Calculated properties

According to r2SCAN0, CdCl2-type CoCl2 has an E_f of -1.55 eV atom⁻¹. Experiment gives it a formation enthalpy of -325.5 kJ/mol (CdCl2 type).

According to r2SCAN+D3, Cs2CdSn3Se8 (P212121) has an E_f of -0.79 eV atom⁻¹.